DFT results

| crystal | symmetry | system | theory | remark | result |
|---|---|---|---|---|---|
| cubic silicon carbide | F4̄3m, no. 216 | under uniaxial compression along [100], all other stress components relaxed | r²SCAN | - | dilatation ΔV/V0 at an applied compressive strain of 12% -5.2 %; dilatation ΔV/V0 at an applied compressive strain of 14% -6.0 %; dilatation ΔV/V0 at an applied compressive strain of 16% -6.9 %; dilatation ΔV/V0 at an applied compressive strain of 18% -7.8 %; dilatation ΔV/V0 at an applied compressive strain of 20% -8.8 %; dilatation ΔV/V0 at an applied compressive strain of 22% -9.8 % |
| rhombohedral platinum cobalt oxide | R3̄m, no. 166 | delafossite structure, in shear on (0001) along [01-10], other stresses relaxed | r²SCAN | - | shear-induced dilatation at 38.5% shear strain -1.9 %; shear-induced dilatation at 42% shear strain 0.2 % |
| tetragonal titanium dioxide | P4₂/mnm, no. 136 | rutile-type structure, uniaxial tension along [110], other stresses relaxed | r²SCAN | past the first instability in r2SCAN | dilatation at 1% applied strain in tension 0.8 %; dilatation at 2.5% applied strain in tension 1.9 %; dilatation at 5% applied strain in tension 4.0 %; dilatation at 7.5% applied strain in tension 6.2 %; dilatation at 10% applied strain in tension 8.6 %; dilatation at 12.5% applied strain in tension 11.0 % |
| Ag3Sn | Pmmn | D0a structure, axes b < c < a, in tension along [100], other stresses relaxed | r²SCAN | - | dilatation at 1% applied strain in tension 0.3 %; dilatation at 2.5% applied strain in tension 0.7 %; dilatation at 5% applied strain in tension 1.2 %; dilatation at 7.5% applied strain in tension 1.7 %; dilatation at 8.8% applied strain in tension 1.9 %; dilatation at 9.3% applied strain in tension 2.0 % |
| cubic AlMo₃ | Pm3̄n, no. 223 | structure type Cr₃Si, tensile axis ∥ [111], other σij = 0 | r²SCAN | - | dilatation at 1% applied strain in tension 0.4 %; dilatation at 2.5% applied strain in tension 1.1 %; dilatation at 5% applied strain in tension 2.2 %; dilatation at 7.5% applied strain in tension 3.4 %; dilatation at 10% applied strain in tension 4.5 %; dilatation at 12.5% applied strain in tension 5.7 % |
| germanium | Fd3̄m, no. 227 | ordered substitutional alloy with Zn occupying 1/16 of the Ge sites, Ge₁₅Zn (F4̄3m), uncharged cell, pure shear stress on (111) along [112̄], other stresses zero | r²SCAN | - | shear-induced dilatation at 1.4% shear strain 0.0 %; shear-induced dilatation at 3.5% shear strain 0.0 %; shear-induced dilatation at 7% shear strain -0.1 %; shear-induced dilatation at 10.5% shear strain -0.2 %; shear-induced dilatation at 14% shear strain -0.4 %; shear-induced dilatation at 17.5% shear strain -0.6 % |
| RuO2 | P42/mnm | rutile-type structure, in tension along [110], other stresses relaxed | r²SCAN | run without spin, though a magnetic state lies lower at the highest stress; past the peak, where the crystal may have given way; past the first instability in r2SCAN | dilatation at 9.7% applied strain in tension 3.3 % |
| cubic zirconium nitride | Fm3̄m, no. 225 | under uniaxial strain perpendicular to (111), in-plane lattice parameters fixed | r²SCAN | past the first instability in r2SCAN | dilatation at 36% applied strain in tension 36.0 %; dilatation at 39% applied strain in tension 39.0 %; dilatation at 42% applied strain in tension 42.0 %; dilatation at 45% applied strain in tension 45.0 %; dilatation at 48% applied strain in tension 48.0 %; dilatation at 51% applied strain in tension 51.0 % |
| TiAl | P4/mmm | L10 structure, in shear on (110) along [1-10], other stresses relaxed | r²SCAN | run without spin, though a magnetic state lies lower at the highest stress | shear-induced dilatation at 21% shear strain 0.3 %; shear-induced dilatation at 22.5% shear strain 0.3 %; shear-induced dilatation at 24.5% shear strain 0.4 %; shear-induced dilatation at 28% shear strain 0.5 % |
| cubic platinum | Fm3̄m, no. 225 | fully relaxed (110)[11̄0] shear deformation | r²SCAN | a lower, probably false magnetic state was set aside; past the first instability in r2SCAN | shear-induced dilatation at 21% shear strain 0.9 %; shear-induced dilatation at 22.8% shear strain 0.9 %; shear-induced dilatation at 24.5% shear strain 1.0 % |
| tetragonal silica | P4₁2₁2, no. 92 | α-cristobalite, shear on (011) along [100], other stresses relaxed | r²SCAN | - | shear-induced dilatation at 21% shear strain -6.2 %; shear-induced dilatation at 24.5% shear strain -7.8 %; shear-induced dilatation at 28% shear strain -9.4 %; shear-induced dilatation at 31.5% shear strain -10.9 %; shear-induced dilatation at 35% shear strain -12.2 %; shear-induced dilatation at 38.5% shear strain -13.4 % |
| indium phosphide | F4̄3m, no. 216 | ordered substitutional alloy with Sn occupying 1/8 of the In sites, In₇SnP₈ (F4̄3m), uncharged cell, pure shear stress on (111) along [112̄], other stresses zero | r²SCAN | - | shear-induced dilatation at 21% shear strain -2.8 %; shear-induced dilatation at 24.5% shear strain -3.5 %; shear-induced dilatation at 28% shear strain -4.3 %; shear-induced dilatation at 31.5% shear strain -5.2 %; shear-induced dilatation at 35% shear strain -6.1 %; shear-induced dilatation at 38.5% shear strain -7.1 % |